Ga₈Ru₄Gd in I4/mmm by LDA (VWN) -> density of states within about 0.4 eV of the Fermi level 0.732 states/eV per atom, spin polarisation near the Fermi level -3.63 %, largest spin moment on one atom 6.914 μB
NbSi₇C₈ in P3m1 by r²SCAN (remark: doubtful: it includes the strain energy of another functional's geometry) -> energy of formation -0.22 eV/atom